Crystal & Space group & Case & Theory & Remark & Result \\
\hline
wurtzite aluminum nitride & #186 & H–Ti complex (H_i–Ti_Al), charge -1, spin 1/2, about Cs symmetry, nucleus: Al with 4 N at 1.83 to 1.91 Å, 3.17 Å from the atom with the most spin, mean of 2 alike & DD-PBE0 on HSE06 geometries & the sign means little, as η is near 1 & quadrupole coupling eQVzz/h of ²⁷Al 3.35 MHz \\
the reaction Al(CH3CH(CH2)CH3)2F* → Al(CH3CH(CH2)CH3)F* + CH3CH(CH2)CH3* on Al-terminated D023-ZrAl3(110) & - & - & harmonic transition-state theory on r²SCAN+rVV10//rev-vdW-DF2 & the same calculation in rev-vdW-DF2 missed its lab check on barriers & log10 of the forward rate constant in s⁻¹ (200 °C) 12.1; log10 of the forward rate constant in s⁻¹ (300 °C) 12.2; log10 of the forward rate constant in s⁻¹ (400 °C) 12.2; log10 of the backward rate constant in s⁻¹ (300 °C, per site at unit coverages) 11.0; log10 of the reaction probability per collision from the gas (300 °C) 0.0 \\
ordered In0.125Al0.875N & #8 & O interstitial defect, atomically ordered alloy & HSE06 & a lower state may be missing; this method missed its lab check on levels & relaxation energy (electron capture at charge +1) 1.20 eV; mean phonon energy (electron capture at charge +1) 80 meV; lower bound on the Huang Rhys factor (electron capture at charge +1) 15.0; classical barrier to nonradiative capture (electron capture at charge +1) 1.12 eV \\
silica & #92 & α-cristobalite structure, tension along [001] under uniaxial stress & r2SCAN & - & transverse strain (along [100], at 1% tensile strain) 0.2 %; transverse strain (along [100], at 2.5% tensile strain) 0.3 % \\
tungsten carbide & #187 & Pd diffusion by exchange with a vacancy, replacing carbon, with a carbon-site vacancy as its partner & r2SCAN & - & Bader charge of Pd (in the lowest state) -0.61 e; magnetic moment of Pd (in the lowest state) 0 μB; relaxation volume (in the lowest state) 11.6 Å³; shortest Pd-W distance (in the lowest state) 2.37 Å; shortest Pd-C distance (in the lowest state) 2.46 Å \\
GaF3(01-12) (5-fold-coordinated site) & - & ligand transfer F* + SiCl3(CH3) → Cl* + SiFCl2(CH3), which hands Cl to a top Ga atom (originally bonded to 5 F), 2.01 nm^2 surface supercell & transition-state theory on rev-vdW-DF2//r²SCAN+rVV10 & r2SCAN+rVV10 missed its lab check on barriers & log10 of the rate of crossing the barrier in s⁻¹ (from the gas at 1 Torr, per free site, 150 °C) 2.1; log10 of the rate of crossing the barrier in s⁻¹ (from the gas at 1 Torr, per free site, 250 °C) 1.7; log10 of the rate of crossing the barrier in s⁻¹ (from the gas at 1 Torr, per free site, 350 °C) 1.4; log10 of the rate constant of crossing the barrier in s⁻¹ (from the adsorbed state, 150 °C) 6.9; log10 of the rate constant of crossing the barrier in s⁻¹ (from the adsorbed state, 250 °C) 7.9; log10 of the rate constant of crossing the barrier in s⁻¹ (from the adsorbed state, 350 °C) 8.5 \\
an O vacancy with added H near the interface of amorphous ZrO2 on amorphous Al2O3 & - & 0.1 Å into the amorphous Al2O3 from interface 1 & HSE06 & one site in one model & net spin moment (charge state 0) 1 μB; length of the H atom's shortest bond, to Al (charge state 0) 1.703 Å; intrinsic atomic orbital (IAO) charge of the H atom (charge state 0) -0.30 e; largest Hirshfeld spin of one atom, on Zr (charge state 0) 0.43 μB \\
monoclinic ZrO2 & P21/c & Fe on Zr's site, charge -1, 5 unpaired electrons & PBEsol & - & on-site force constant of Fe (softest direction) 8.6 eV/Å²; on-site force constant of Fe (intermediate direction) 11.1 eV/Å²; on-site force constant of Fe (stiffest direction) 11.4 eV/Å² \\
clean (0001) surface of cobalt & - & Cl atom (bonded to Ti, and to 2 Co of the surface; one of 2 alike) of intact adsorbed TiCl4, adsorption density 1.19 nm⁻² & RPBE ΔSCF on r²SCAN+rVV10 geometries & its lab check passed, but had no case like this & core-level Cl 2p3/2 binding energy (from the Fermi level, calibrated to one measured line) 198.94 eV \\
CHNC(CH3)NC(ads) → CH3C(N)NC(ads) + CH(ads) on mixed-terminated (Al/Ru) RuAl(110) & - & - & optB88-vdW//rev-vdW-DF2 & the same calculation in rev-vdW-DF2 missed its lab check & activation barrier from the adsorbed reactant 1.13 eV \\
nitrided SiO2 film on a 4H-SiC(11-20) substrate & - & Si atom (bonded to 1 H at 1.78 Å and 4 C at 1.90 to 1.95 Å; bonded to the added H; 6.8 Å into the 4H-SiC from the interface) at interstitial H (charge -1; 6.8 Å into the 4H-SiC from the interface) in a stack & PBEsol ΔSCF on HSE06 geometries & atoms' shifts narrowly missed their lab check; one small model of the interface; the frozen core made Si's shifts 12% too large in test molecules & core-level Si 2p binding-energy shift (relative to the same atom without the defect) -0.53 eV; initial-state part of the Si 2p shift (relative to the same atom without the defect) -0.47 eV; final-state (screening) part of the Si 2p shift (relative to the same atom without the defect) -0.06 eV \\
F-terminated monoclinic HfO2(001) (7.6 bridging F/nm²) & - & O atom (bonded to C) of intact adsorbed CO, adsorption density 0.95 nm⁻² & r²SCAN on r²SCAN+rVV10 geometries & one of several forms of this termination; the surface is metastable, as it has a lower form; less sure, as electrons probably drifted into a level that the hole pulls down & Bader charge of O (with the core hole, counting its charge) -0.62 e; adsorbate's gain of Bader electrons with the core hole (which overstates the charge transfer) 0.43 \\